r2SCAN+rVV10 gives a free-standing (001) film of 8 cation layers cut from antipolar orthorhombic (Pbca) Hf0.5Zr0.5O2 (indexed on a 10.0 × 5.2 × 5.1 Å cell, Hf and Zr in alternate planes, bare) (remark: not checked against measurements) a cation sublattice layer spacing L1–L2 (L1 at the surface, both faces averaged) of 2.492 Å, a cation sublattice layer spacing L2–L3 (L1 at the surface, both faces averaged) of 2.534 Å, a cation sublattice layer spacing L3–L4 (L1 at the surface, both faces averaged) of 2.532 Å and a cation sublattice layer spacing L4–L5 (L1 at the surface, both faces averaged) of 2.532 Å. r2SCAN+rVV10 predicts that a t-HfO2 (112) slab in vacuum (P42/nmc, 8 cation layers) (indexed on a 3.6 × 3.6 × 5.2 Å cell, at +3% biaxial strain, bare) (remark: not checked against measurements; the film left that phase as it relaxed, and what it became depends on the search) has a cation sublattice layer spacing L1–L2 (L1 at the surface, both faces averaged) of 2.355 Å, a cation sublattice layer spacing L2–L3 (L1 at the surface, both faces averaged) of 1.360 Å, a cation sublattice layer spacing L3–L4 (L1 at the surface, both faces averaged) of 2.366 Å and a cation sublattice layer spacing L4–L5 (L1 at the surface, both faces averaged) of 1.380 Å.